PBEsol gives the (110) cubic HgTe surface (space group F-43m, No. 216) (d_slab = 9.3 Å) a surface energy of 0.17 J m-2. EAM (force field) predicts that the (110) CoPt2Ni surface (space group Pmmm, No. 47) (d_slab = 4.3 Å) (remark: doubtful) has a surface energy of 2.38 J m-2.